First-principles data

HSE06 hybrid DFT gives a F substitutional on O neighboring a Sc substitutional on Hf (F(O)–Sc(Hf)) in m-HfO2 (charge -1, spin 1/2, on the O site with 3 Hf at a mean 2.08 Å, about C1 symmetry, nucleus: Hf with 7 O at 2.04 to 2.26 Å, 5.67 Å from the atom with the most spin) (remark: hardly checked against measurements for such a metal; the orbital term is left out, and may be large; the isotropic part lacks core polarization) an isotropic ¹⁷⁷Hf hyperfine coupling a of 17.8 MHz and an axial ¹⁷⁷Hf hyperfine coupling b (A∥ = a + 2b) of -0.44 MHz.
HSE06 hybrid DFT gives Zn on Hf's site near the interface of amorphous HfO2 on amorphous InGaZn4O7 (5.9 Å into the amorphous HfO2 from interface 1, at a site bonded to 6 O) (remark: one site in one model; a metastable level; this method missed its lab check) a vertical level above valence band of amorphous InGaZn4O7 (charge -1 to -2) of 2.93 eV, a relaxation energy after the vertical transition (charge -1 to -2) of 1.60 eV, a vertical level above valence band of amorphous InGaZn4O7 (charge -2 to -1) of 0.30 eV, a relaxation energy after the vertical transition (charge -2 to -1) of 1.04 eV and a mass-weighted displacement ΔQ between the charge states (-1/-2) of 5.3 amu^½ Å.
transition-state theory on r²SCAN+rVV10 gives a single Co adatom on Si(100)-(2×1):H (1 H per Si dimer atom) (remark: this method missed its lab check on barriers; it lies within the top layers, so is no ordinary adatom; the saddle lies beneath the surface) a rate per path of hopping in the easiest direction (25 °C) of 0.023 s⁻¹, a rate per path of hopping in the easiest direction (100 °C) of 19 s⁻¹, a rate per path of hopping in the easiest direction (250 °C) of 39000 s⁻¹ and a rate per path of hopping in the easiest direction (400 °C) of 2.7e+06 s⁻¹.
RPBE gives diffusion of the interstitial C along the (101)[010] symmetric tilt grain boundary in θ-CuAl2 (remark: not checked against measurements; a lower structure of the clean boundary exists) a segregation energy from the same defect in bulk CuAl2 (negative if bound) of -0.61 eV.